CoMoP2 (P63/mmc), (11-20) surface, 8.2 Å film; DFT-HSE06; calculated energy gap: 0.00 eV
HNSr (Cmcm, #63), Se$_{N}$ defect, 1 in every 16 substituted; DFT-HSE06; calculated widest band gap in the vicinity of the Fermi level: 2.178 eV; calculated electronic gap between occupied and empty levels: 0.000 eV